Calculated properties

Within HSE06 on r2SCAN geometries, an In atom (with a share of the trapped electrons; neighbours O at 2.16, 2.22, 2.27 and 2.33 Å; nearest metal In at 2.83 Å; 3.34 Å from the defect) at interstitial H (charge -1; as a hydroxyl; nearest metals In at 2.5 Å, In at 2.6 Å, In at 2.8 Å, In at 2.8 Å and In at 3.0 Å) in non-crystalline In2O3 (remark: such values missed their lab check, which had only other elements; a learned potential made the glass; it may ionize in a larger cell; metals trap two of the electrons, and in HSE06 such forms are almost never as stable as charge +1; includes a lasting rearrangement of the glass) is found to have a quadrupole coupling C_Q of ¹¹⁵In of -228 MHz and a field-gradient asymmetry η of 0.32.
Within r²SCAN, an O atom (bonded to 2 Ga and 1 Zn; 3.32 Å from the defect) at an O vacancy holding two H (charge +2; as one H on metal and a hydroxyl; the missing O was bonded to 2 Ga and 1 Zn; nearest metals Ga at 1.9 Å, Ga at 1.9 Å, Ga at 3.5 Å, Zn at 3.8 Å and Ga at 3.8 Å) in amorphous Ga-Zn mixed oxide with a molar Ga-to-Zn ratio of 1:1 (remark: not checked against measurements; a learned potential made the glass; includes a lasting rearrangement of the glass; without the cell's charged background, about 0.2 eV higher per unit of positive charge; with the core hole its sign may differ) is found to have an initial-state O 1s binding-energy shift (relative to its element's mean in the defect-free film) of -0.23 eV and an initial-state O 1s binding-energy shift (relative to the same atom without the defect) of -0.49 eV.
Within rev-vdW-DF2, CH3C(CH2)N* dissociating to CH2C(CH2)N* + H* on Al/Cu-terminated η2-CuAl(001) (b < c < a) (remark: this method missed its lab check; the barrier may be too low, as DFT didn't follow the whole path) is found to have an activation barrier from the adsorbed reactant of 1.11 eV.
Within r2SCAN with HSE06 band edges, Ag on the Al site (AgAl) in YAl3N4 (Cm) (an ordered alloy, on the 2a site with 4 N neighbours at a mean 1.96 Å) (remark: a further charge may be stable) is found to have a lowest stable charge of -2 e.
Within r2SCAN+rVV10, a gain peak (mostly the O-H stretch of weakly hydrogen-bonded OH bonded to Hf and Si) in the infrared difference spectrum (after less before, reacting groups only, field normal to the surface, 20 cm-1 line width) of the step Ga-O-H* + HfCl4 → Ga-O-HfCl3* + HCl (earlier: GaMe3 binds at O-H and loses Me as CH4, then H2O replaces the grafted group's Me with OH, releasing CH4 (twice)) on α-cristobalite SiO2(101) slab bearing 4.9 single silanols (≡Si-OH) per square nanometer of surface (1.6 nm² cell) (remark: not checked against measurements; the product may have lower forms) is found to have an infrared intensity gained (per cell, as that of one line of the same height) of 12 km/mol.
A C–C defect pair (CO–CO) in o-HfO2 (Pca2_1) (charge -1, spin 1/2, on the O site with 4 Hf at a mean 2.18 Å and the O site with 4 Hf at a mean 2.18 Å, about C1 symmetry, nucleus: Hf with 6 O at 2.05 to 2.42 Å and 1 C at 2.52 Å, 2.52 Å from the atom with the most spin) was studied in HSE (remark: hardly checked against measurements for such a metal; the electron may be partly the host's own; the orbital term is left out, and may be large; the isotropic part lacks core polarization), where its principal ¹⁷⁷Hf hyperfine value (smallest in size) equals 43.9 MHz, its principal ¹⁷⁷Hf hyperfine value (middle in size) equals 46.0 MHz and its principal ¹⁷⁷Hf hyperfine value (largest in size) equals 63.9 MHz.
The removal of one surface atom as AuF(g) on Au(111) slab, initially bare, with F surface coverage of 6.9 atoms per square nanometre (0.87 nm² cell) was studied in rev-vdW-DF2//r2SCAN+rVV10 (remark: not checked against measurements; a rebuilt layer, which a real surface needn't reach; an upper bound), where its removal energy (at the easiest site found, with any ligands taken from the surface) equals 2.93 eV.
Within RPBE//rev-vdW-DF2, the reaction HI* → H* + I* on Si-terminated tetragonal MoSi2(112) precovered with 6.5 I per nm² (1.24 nm² cell) (remark: the surface itself rearranges; the layer has a lower arrangement that the search missed) is found to have an activation barrier from the adsorbed reactant of 1.01 eV.
Within HSE06 on r2SCAN geometries, an In atom (bonded to 5 O; to 6 O without the defect; 2.57 Å from the defect) at an O vacancy (charge +2; the missing O was bonded to 1 In and 2 Ga; nearest metals Ga at 2.0 Å, In at 2.6 Å, Zn at 2.8 Å, Ga at 2.8 Å and Ga at 3.2 Å) in amorphous InGaZnO4 with a low mass density of 5.24 g cm⁻³ (remark: such values missed their lab check, which had only other elements; a learned potential made the glass; includes a lasting rearrangement of the glass) is found to have a quadrupole coupling C_Q of ¹¹⁵In of 167 MHz.
Si on the Y site (SiY) in cubic Y2O3 (on the Y site with 6 O neighbours at a mean 2.28 Å, net spin 1 μB at charge +2 and 0 μB at charge +1) was studied in HISS (remark: the host also self-traps holes; such barriers missed their lab check, and real ones can be far lower), where its classical capture barrier from the configuration-coordinate curves (hole capture at charge +1) equals 0.00 eV and its Marcus capture barrier (hole capture at charge +1) equals 0.01 eV.
A Ge–Cl defect pair (GeZr–ClO) in monoclinic ZrO2 (P2_1/c) (charge -1, on the O site with 3 Zr at 2.05 to 2.16 Å) was studied in r²SCAN, where its Bader charge of O (one atom 3.2 Å from the defect's centre) equals -1.34 e, its Bader charge of O (one atom 3.3 Å from the defect's centre) equals -1.36 e, its Bader charge of Zr (one atom 3.4 Å from the defect's centre) equals 2.58 e, its Bader charge of O (mean over 2 atoms 3.6 Å from the defect's centre) equals -1.36 e, its Bader charge of O (mean over 2 atoms 3.9 Å from the defect's centre) equals -1.31 e and its Bader charge of Zr (one atom 4.3 Å from the defect's centre) equals 2.66 e.
Sr/Ta co-substituted HfO2 (monoclinic, P21/c) with cation fractions of 3.12% and 6.25%, respectively (stress-free, one quasi-random Hf29Ta2SrO64 cell) was studied in HSE (remark: not checked against measurements), where its shortest edge of the pseudocubic cell equals 5.135 Å, its middle edge of the pseudocubic cell equals 5.183 Å and its longest edge of the pseudocubic cell equals 5.308 Å.
A Zn atom (bonded to 4 O; 3.77 Å from the defect) at an O vacancy (charge +2; the missing O was bonded to 1 In and 3 Zn; nearest metals Zn at 1.7 Å, Zn at 1.9 Å, Zn at 2.5 Å, In at 2.7 Å and Zn at 3.3 Å) in amorphous In-Zn oxide (In:Zn = 1:5) was studied in LAK on r2SCAN geometries (remark: such values missed their lab check; a learned potential made the glass; includes a lasting rearrangement of the glass), where its quadrupole coupling C_Q of ⁶⁷Zn equals -22.4 MHz.
Within optB88-vdW//rev-vdW-DF2, the fragmentation of adsorbed SiH4 into adsorbed SiH3 and one hydrogen adatom on the Si-terminated (111) face of C54 TiSi2 precovered with fluorine at an areal density of 15.4 atoms/nm² (1.36 nm² cell) (remark: the same calculation in rev-vdW-DF2 missed its lab check on clean surfaces' barriers; the surface itself rearranges; the layer rearranges into a lower form than its reference; the layer has a lower arrangement that the search missed; counts from the reactant's rearranged layer; may include a further rebuilding of the surface; the barrier may be too low, as DFT didn't follow the whole path) is found to have an activation barrier from the adsorbed reactant of 1.44 eV.
the gas-phase reaction Ga(allyl)Me2 → GaMe2 + allyl was studied in a collision-limit estimate on CCSD(T)//PBE0-D3(BJ) (remark: not checked against measurements; the program warned about an electronic state), where its log10 of an upper bound on the high-pressure rate constant in s⁻¹ (400 °C) equals -1.5.
PtSi (Pnma) (MnP-type structure, axes b < a < c, in tension along [001], other stresses relaxed) was studied in r²SCAN (remark: in r2SCAN the structure is unstable, or nearly so, even before it's strained), where its distance between the Pt-Pt neighbours that the load stretches most (at 0% tensile strain) equals 2.931 Å, its distance between the Pt-Pt neighbours that the load stretches most (at 1% tensile strain) equals 2.947 Å, its distance between the Pt-Pt neighbours that the load stretches most (at 2.5% tensile strain) equals 2.972 Å, its distance between the Pt-Pt neighbours that the load stretches most (at 5% tensile strain) equals 3.016 Å, its distance between the Pt-Pt neighbours that the load stretches most (at 7.5% tensile strain) equals 3.062 Å and its distance between the Pt-Pt neighbours that the load stretches most (at 10% tensile strain) equals 3.113 Å.
Within r²SCAN, zinc at the symmetric [-111] tilt boundary Σ7 (321) of fcc rhodium (1.23 solute atoms per nm²) (remark: this method missed its lab check) is found to have a segregation energy from its most stable site in bulk Rh (negative if bound) (most stable site) of -0.14 eV.
Ta at the Σ13 (510)[001] symmetric tilt grain boundary in fcc Cu (one solute atom per 0.98 nm²) was studied in RPBE (remark: the same calculation in r2SCAN missed its lab check), where its segregation energy from a substitutional site in bulk Cu (negative if bound) (most stable site) equals -0.78 eV.
Within r2SCAN+rVV10//rev-vdW-DF2, the reaction Ti(N(CH3)2)2Cl2* → Ti(N(CH3)2)Cl2* + N(CH3)2* on Al-terminated Al3Ti(110) precovered with 5.0 C2H5 per nm² (1.4 nm² cell) (remark: the same calculation in rev-vdW-DF2 missed its lab check on clean surfaces' barriers; the barrier may be too high, as the path starts above the reactants' lowest state; the saddle has no imaginary mode on a rigid slab; the program warned about an electronic state; the layer rearranges into a higher form than its reference, and a lower one may exist; it binds differently on the clean surface) is found to have an energy of the transition state less that on the clean surface, both relative to the gas of 3.24 eV.
Within RPBE//rev-vdW-DF2, the reaction Sc(CH3C(O)CHC(CH2)O)* → Sc* + CH3C(O)CHC(CH2)O* on Sc/Si-terminated ScSi(010) (axes c < a < b) (remark: the saddle has no imaginary mode on a rigid slab) is found to have an activation barrier from the adsorbed reactant of 1.51 eV.
polar orthorhombic (Pca21) HfO2 with Y on 6.25% of the cation sites and W on 3.12% of the cation sites (stress-free, one quasi-random Hf29Y2WO64 cell, single domain, axis 1 the long one and 3 along the polarization as counted from fluorite) was studied in r2SCAN+rVV10 (remark: not checked against measurements), where its elastic constant C11 equals 386 GPa, its elastic constant C22 equals 402 GPa, its elastic constant C33 equals 392 GPa, its elastic constant C23 equals 130 GPa, its elastic constant C13 equals 114 GPa and its elastic constant C12 equals 149 GPa.
The removal of one surface atom as SrCl2(g) on tetragonal SrTiO3(001) (SrO termination), clean at the outset, carrying 9.9 adsorbed HCl per nm² (1.21 nm² cell) was studied in RPBE//r2SCAN+rVV10 (remark: not checked against measurements; a rebuilt layer, which a real surface needn't reach; an upper bound), where its removal energy (at the easiest site found, with any ligands taken from the surface) equals 2.70 eV.
Within HISS, N on the O site (NO) in zircon-type ZrSiO4 (net spin 1 μB at charge +2 and 0 μB at charge +1, in a metastable form at charge +2) (remark: one charge is never the lowest (negative U); the same atoms are lower as another defect; such barriers missed their lab check, and real ones can be far lower) is found to have a Marcus capture barrier (hole capture at charge +1) of 0.00 eV.
Within RPBE//r2SCAN+rVV10, a neutral S atom on Si's site in H-covered Si(111) (1.15 nm² cell) (remark: r2SCAN+rVV10 missed its lab check) is found to have a segregation energy from the eighth atomic layer to the second atomic layer (negative if favourable) of 0.13 eV, a segregation energy from the eighth atomic layer to the third atomic layer (negative if favourable) of 0.06 eV and a segregation energy from the eighth atomic layer to the top atomic layer, with that site's H gone to the gas as ½ H2 (negative if favourable) of -1.43 eV.
The etch reaction LaCl3(s) + 3 CH3COOH(g) → La(CH3COO)3(g) + 3 HCl(g) of bulk LaCl3 (P63/m) was studied in ωB97M-V//r2SCAN+rVV10 (remark: only r2SCAN+rVV10 has a lab check's verdict), where its overall reaction energy per atom removed equals 3.26 eV.
A Ge–B defect pair (GeSi–BSi) in beta-Si3N4 (charge 0, spin 1/2, about Cs symmetry, nucleus: Si with 4 N at 1.72 to 1.74 Å, 3.5 Å from the atom with the most spin, mean of 2 alike) was studied in r2SCAN on HSE06 geometries (remark: the isotropic part lacks core polarization), where its isotropic ²⁹Si hyperfine coupling a equals 4.32 MHz and its axial ²⁹Si hyperfine coupling b (A∥ = a + 2b) equals -0.40 MHz.
Within rev-vdW-DF2//r2SCAN+rVV10, the reaction H2Se(g) → SeH* + H* (dissociative adsorption; SeH goes to the Ga atom and H to the As atom) at two bonded surface atoms (bare Ga and bare As) on clean GaAs(110) (1.35 nm² cell) (remark: r2SCAN+rVV10 missed its lab check on barriers) is found to have an activation barrier (from the adsorbed state) of 0.77 eV, a transition-state energy (relative to the separated reactants) of 0.00 eV and a reverse barrier of 0.95 eV.
the solution-phase oxidation by HO2⁻ of the Si–Si linkage in SiH2(SiH3)–SiH3 (a cluster mimicking silicon, with water as solvent) (no further explicit waters, etchant at 1 mol/L, multistep oxidation) was studied in PBE0-D3(BJ)/SMD//B3LYP-D4 (remark: this method missed its lab check; with so few waters the separated reactants lie too high, so the etchant seems too reactive), where its Gibbs energy of the reactant complex relative to the separated reactants (25 °C) equals 23.4 kJ/mol, its Gibbs energy of the first intermediate relative to the separated reactants (with the bond whole, 25 °C) equals -10.5 kJ/mol, its Gibbs energy of the second transition state relative to the separated reactants (Si-O forms and Si-O breaks, 25 °C) equals 23.0 kJ/mol, its Gibbs energy of the second intermediate relative to the separated reactants (adduct, 25 °C) equals -8.0 kJ/mol, its Gibbs energy of the third transition state relative to the separated reactants (Si-O forms, Si-Si breaks and O-O breaks, 25 °C) equals 10.4 kJ/mol and its Gibbs energy of the product complex relative to the separated reactants (25 °C) equals -491.3 kJ/mol.
Within ωB97M-V/SMD//B3LYP-D4, the aqueous cleavage of the Si-H bond of Si-H on the dimer of a nine-atom cage cut from Si(100) and capped with H (a cluster model of silicon) by HF2⁻ with NH4⁺ (3 further explicit waters, etchant at 1 mol/L, its parts already together, associative path) (remark: this method missed its lab check; the change with temperature is unreliable) is found to have a Gibbs energy barrier at 80 °C (largest rise from the reactants or any minimum reached first) of 127.2 kJ/mol and a log10 of the Eyring rate per bond in s⁻¹ (80 °C, 1 mol/L of preassociated etchant) of -6.0.
Al on Si's site next to B on Si's site in HfSiO4 (I41/amd) (in its lowest form at each charge) was studied in HSE (remark: the supercell may bias an open shell's anisotropy; not checked against measurements), where its transition level above the valence band top at a hydrostatic volume change of -1.5% (0/-1) equals 1.250 eV, its transition level above the valence band top at a hydrostatic volume change of +1.5% (0/-1) equals 1.432 eV, its transition level above the valence band top at -2% biaxial strain in the (001) plane (0/-1) equals 1.314 eV, its transition level above the valence band top at +2% biaxial strain in the (001) plane (0/-1) equals 1.403 eV, its transition level above the valence band top at -1% strain under uniaxial stress along [100] in the most favourable orientation (0/-1) equals 1.358 eV and its transition level above the valence band top at +1% strain under uniaxial stress along [100] in the most favourable orientation (0/-1) equals 1.391 eV.
the reaction iPr-amd* → CH3CH(CH3)NC(CH3)NC(CH3)CH3* + H* on Al-terminated NiAl(100) (iPr-amd: N,N'-diisopropylacetamidinate) was studied in optB88-vdW//rev-vdW-DF2 (remark: not checked against measurements), where its reaction energy (each species adsorbed separately) equals -0.20 eV.
Within DD-PBE0 on HSE06 geometries, As on Si's site next to F on C's site in 4H-SiC (P63mc) (4H polytype, charge +1, spin 1/2, on the hexagonal site of Si and the quasi-cubic site of C, about C1 symmetry, nucleus: F with 2 Si at 1.77 Å, part of the defect, 2.59 Å from the atom with the most spin) is found to have an isotropic ¹⁹F hyperfine coupling a of 396 MHz, an axial ¹⁹F hyperfine coupling b (A∥ = a + 2b) of 36.2 MHz and a net spin on the atom (in its Voronoi cell) of 0.066 electrons.